Compound & Space group & Case & Functional & Remark & Result \\
\hline
F on O's site in amorphous In-Ga-Zn oxide (In:Ga:Zn = 2:3:1) & - & at an O site originally bonded to Ga at 1.87 Å, In at 2.12 Å, In at 2.14 Å & HSE06 (relaxed in HSE06) & a learned potential made the glass; not checked against measurements; one site in one model & reaction energy of filling the O vacancy (negative if favourable) (from ½F2, charge 0 when empty and +1 when filled, Fermi level at the conduction band minimum) -4.07 eV; reaction energy of filling the O vacancy (negative if favourable) (from ½F2, charge +2 when empty and +1 when filled, Fermi level at the conduction band minimum) -4.39 eV \\
elementary step CH$_{3}$CHCH$_{2}$* + * → CH$_{3}$CHCH* + H* on Mo(111) & - & - & optB88-vdW//rev-vdW-DF2 & the same calculation in rev-vdW-DF2 missed its lab check & activation barrier from the adsorbed reactant 0.71 eV; energy of the transition state relative to the gas-phase reactant -0.75 eV \\
amorphous InGaZnO4 (cooled at 3 K/ps) & - & O atom (neighbours In at 2.05 Å (which has 5 O), In at 2.06 Å (4 O), In at 2.17 Å (5 O); 3.0 Å from the defect) at an O vacancy (charge +2; the missing O was bonded to 2 In, 1 Ga and 1 Zn; nearest metals In at 2.4 Å, In at 2.5 Å, Zn at 2.5 Å, Ga at 2.9 Å and Ga at 3.4 Å) & DFT-r2SCAN & such values missed their lab check; a learned potential made the glass & quadrupole coupling C_Q of ¹⁷O 6.51 MHz; field-gradient asymmetry η 0.33 \\
step Ta(CH$_{3}$)F$_{4}$* + H* → TaF$_{4}$* + CH$_{4}$* on Al$_{3}$Ta(110) with Al termination & - & - & rev-vdW-DF2 & this method missed its lab check; a lower minimum lies just before the saddle & activation barrier from the separately adsorbed reactants 0.47 eV \\
c-diindium trioxide & - & $\mathrm{Ca_{In}}$, on the 24d site with 6 O neighbours at a mean 2.19 Å & DFT-r2SCAN & - & distance from the Ca atom to its nearest neighbour, O (charge -1) 2.24 Å; displacement of the Ca atom from the lattice site (charge -1) 0.01 Å \\
gas-phase dissociative ionization e⁻ + BHMeCl → BMeCl⁺ + H + 2 e⁻ & - & - & B2GP-PLYP-D3(BJ)//ωB97X-D3(BJ) & not checked against measurements & thermochemical threshold energy at 0 K 11.00 eV \\
atomic phosphorus adsorbed on Si-terminated TaSi$_{2}$(10$\bar{1}$2) & - & - & rev-vdW-DF2 & - & net Bader charge on the adsorbate -1.03 e; work function change on adsorption (one adsorbate per 1.53 nm²) 0.01 eV; highest harmonic wavenumber of the adsorbate 321 cm-1 \\
OsAl & Pm-3m & interstitial B, most stable site, B next to 2 Al and 4 Os & DFT-r2SCAN & - & vibrational energy ħω of B in the fixed host (lowest of three modes) 80 meV; vibrational energy ħω of B in the fixed host (middle of three modes) 80 meV; vibrational energy ħω of B in the fixed host (highest of three modes) 114 meV \\
isolated neutral P–Au diatomic system & - & lowest electronic state found, positive if the Au end is positive & scalar-relativistic r²SCAN & - & dipole moment (0.6 Å apart) 0.89 D; dipole moment (0.7 Å apart) 2.32 D; dipole moment (0.8 Å apart) 4.04 D; dipole moment (0.9 Å apart) 0.76 D; dipole moment (1 Å apart) -1.22 D; dipole moment (1.1 Å apart) -0.25 D \\
GaAl$_{7}$N$_{8}$ & Cm, #8 & $\mathrm{As_{Al}}$, an ordered alloy, on the 2a site with 4 N neighbours at a mean 1.90 Å & DFT-HSE06 & the host's gap may be too narrow & transition level above valence band (+2/0) 3.14 eV; transition level below conduction band (+2/0) 2.09 eV; transition level above valence band (0/-2) 4.51 eV; transition level below conduction band (0/-2) 0.72 eV \\
hafnium zirconate & Pc, #7 & $\mathrm{H_{i}}$, net spin 1 μB at charge 0 and 0 μB at charge -1 & DD-r²SCAN & one charge is never the lowest (negative U); a lower electronic state was found; such values missed their lab check & relaxation energy (charge 0, from the geometry of charge -1) 2.08 eV; relaxation energy (charge -1, from the geometry of charge 0) 3.41 eV \\
ionizing collision of an electron with a free BCl$_{2}$I molecule producing BClI + Cl⁺ + 2e & - & - & r²SCAN-D4//ωB97X-D3(BJ) & not checked against measurements & thermochemical threshold energy at 0 K 17.89 eV \\
Al adatom on Al-terminated Cmmm Al2Ti(001) & - & ideal cut, lowest-energy termination, with the a axis shorter than b & DFT-PBEsol & the same calculation in r2SCAN missed its lab check on pure metals' adatoms; this ideal face wouldn't be stable in equilibrium & migration barrier (along [100]) 0.60 eV; migration barrier counted from the lowest metastable state on its path (along [100]) 0.17 eV; migration barrier (across [100]) 0.95 eV \\
clean W(110) & - & C atom (bonded to H, N and C, and to W of the surface; one of 2 alike) of intact adsorbed pyrrole, coverage 0.88 per nm² & r²SCAN on r²SCAN+rVV10 geometries & - & Bader charge of C (ground state) 0.04 e; Bader charge of C (with the core hole, counting its charge) -0.83 e; adsorbate's gain of Bader electrons with the core hole (which overstates the charge transfer) 0.80 \\
cubic indium monophosphide & F$\bar{4}$3m, #216 & vacancy on the P sublattice, charge +1, no free-carrier scattering, 1e20 defects/cm³ & HSE06 (partly with r²SCAN force constants) + T-matrix and Boltzmann transport & the same calculation in r2SCAN missed its lab check on dopants that give free carriers; the defect's scattering is probably a little low; a lower structure may have been missed; this charge state may not be the stable one & lattice thermal conductivity at 200 K 19.9 W/(m K); lattice thermal conductivity at 400 K 12.6 W/(m K); lattice thermal conductivity at 600 K 9.41 W/(m K) \\
clean Ru(0001) & - & band of the umbrella of CH3 bonded to C (one mode per cell) at the reacting site before the step Et* + H* → C2H6 (earlier: C2H6 dissociates at a bond to H), 1.0 nm² cell & r²SCAN+rVV10 & not checked against measurements & infrared intensity (per cell, field normal to the surface) 0.0 km/mol \\